NaAu3VTe4 (P-43m)
functional: GGA-PBEsol
mean atomic volume: 29.4 A^3/atom

TiZrSe₂S₂ (No. 10)
functional: HSE06+D3
mean atomic volume: 22.8 A^3/atom

potassium yttrium indium chloride KYIn₂Cl₆ (No. 146), R3 order with 40% unlike pairs
functional: GGA-PBEsol
mean atomic volume: 31.5 A^3/atom

Cu-Cd compound Cu₇Cd (No. 225), at 5 GPa
functional: GGA-PBEsol
mean atomic volume: 12.1 A^3/atom